First-principles data

Crystal & Symmetry & System & Theory & Result \\
\hline
RhPt3 & R-3m, No. 166 & (11-20) facet, 4.1 Å thick film & r²SCAN+SOC & density of electronic states g(E) within roughly 0.2 eV on either side of the Fermi level 1.816 states/eV per atom \\
EuHg & Pm-3m, No. 221 & neutral vacancy on the Hg sublattice, 32-atom supercell, Hg-rich conditions & PBEsol & defect formation energy 1.64 eV \\
CsOsNO3 & Pnma & (010) surface, 10.9 Å film & r²SCAN & surface energy σ 0.15 J m⁻² \\
Cd6S5Te & C2, No. 5 & - & r²SCAN & directionally averaged hole effective mass (harmonic mean) 0.344 m0 \\